Computed values

When HCOOH/Ru(0001) precovered with dmpd at a density of 1.3 nm⁻² (1.59 nm² cell, dmpd: 2,4-dimethylpentadienyl) is calculated with rev-vdW-DF2, the minimum bond length from adsorbed-species oxygen to surface ruthenium is 2.18 Å, the maximum O–C bond distance in the adsorbate is 1.31 Å, the C-H bond length of the adsorbed species is 1.10 Å and the O-H bond length of the adsorbed species is 1.04 Å.